DFT results

When Ba5V5O14 (P-3m1) (+0.5% biaxial strain in the (0001) plane) is calculated with GGA-PBEsol (remark: doubtful), the volume per atom is 14.2 Å^3/atom.